Simulation summary

At the r²SCAN level, DyAsSe (space group Pnma) shows a wavelength (dip in reflectance) of 420 nm and a reflectance (dip in reflectance) of 31 %.
At the r²SCAN level, AlGaNi$_2$ (space group Fm$\bar{3}$m) shows a wavelength (dip in reflectance) of 560 nm and a reflectance (dip in reflectance) of 31 %.
At the r²SCAN level, La2MnAgC (space group P4/mmm) shows a wavelength (dip in reflectance) of 660 nm and a reflectance (dip in reflectance) of 42 %.
According to r²SCAN, Ru$_3$Mn$_5$ (space group Pmmm) has a wavelength (dip in reflectance) of 560 nm and a reflectance (dip in reflectance) of 50 %.
According to r²SCAN, Y3Pt7Cu2 (space group R-3m) has a wavelength (dip in reflectance) of 620 nm and a reflectance (dip in reflectance) of 59 %.
At the r²SCAN level, YCuIn (space group P63/mmc) shows a wavelength (dip in reflectance) of 460 nm and a reflectance (dip in reflectance) of 29 %.
At the r²SCAN level, Al$_8$Fe$_4$Sr (space group I4/mmm) shows a wavelength (dip in reflectance) of 520 nm and a reflectance (dip in reflectance) of 46 %.
At the r2SCAN+rVV10 level, YSbOSe$_2$ (space group P4/nmm) shows a wavelength (dip in reflectance) of 510 nm and a reflectance (dip in reflectance) of 37 %.
At the r²SCAN level, AgPdLa (space group P$\bar{6}$2m) shows a wavelength (dip in reflectance) of 480 nm and a reflectance (dip in reflectance) of 37 %.
At the r²SCAN level, TiHfCAs (space group P$\bar{6}$m2) shows a wavelength (dip in reflectance) of 570 nm and a reflectance (dip in reflectance) of 41 %.
At the r²SCAN level, Sc$_4$GeSeS$_2$ (space group P2/m) shows a wavelength (dip in reflectance) of 720 nm and a reflectance (dip in reflectance) of 32 %.
According to r²SCAN, Rh$_2$CaP$_2$ (space group P$\bar{3}$m1) has a wavelength (dip in reflectance) of 720 nm and a reflectance (dip in reflectance) of 38 %.
According to r²SCAN, Zn$_6$TiMg (space group P4/mmm) has a wavelength (dip in reflectance) of 630 nm and a reflectance (dip in reflectance) of 56 %.
At the r²SCAN level, AgPt$_6$Sb (space group Fm$\bar{3}$m) shows a wavelength (dip in reflectance) of 600 nm and a reflectance (dip in reflectance) of 57 %.
According to r²SCAN, MoGe (space group P2$_1$3) has a wavelength (dip in reflectance) of 690 nm and a reflectance (dip in reflectance) of 40 %.
According to r²SCAN, CaPdAl3 (space group I4mm) has a wavelength (dip in reflectance) of 500 nm and a reflectance (dip in reflectance) of 48 %.
At the r²SCAN level, Re$_2$SbO$_6$ (space group C2/c) shows a wavelength (dip in reflectance) of 510 nm and a reflectance (dip in reflectance) of 20 %.
At the r2SCAN+rVV10 level, FeLa (space group R$\bar{3}$m) shows a wavelength (dip in reflectance) of 580 nm and a reflectance (dip in reflectance) of 54 %.
At the r²SCAN level, Zn$_3$Ba$_4$Ge$_5$ (space group P$\bar{6}$m2) shows a wavelength (dip in reflectance) of 520 nm and a reflectance (dip in reflectance) of 37 %.
At the r²SCAN level, NiLaPN (space group P4/nmm) shows a wavelength (dip in reflectance) of 640 nm and a reflectance (dip in reflectance) of 25 %.
At the r²SCAN level, V4AuGaN2 (space group P-6m2) shows a wavelength (dip in reflectance) of 670 nm and a reflectance (dip in reflectance) of 54 %.
At the r2SCAN+rVV10 level, AlPt$_3$O$_8$ (space group R$\bar{3}$m) shows a wavelength (dip in reflectance) of 670 nm and a reflectance (dip in reflectance) of 15 %.
At the r²SCAN level, RuNbGe (space group P$\bar{6}$2m) shows a wavelength (dip in reflectance) of 420 nm and a reflectance (dip in reflectance) of 54 %.
According to r²SCAN, Ir$_6$TiMg$_5$ (space group Immm) has a wavelength (dip in reflectance) of 670 nm and a reflectance (dip in reflectance) of 48 %.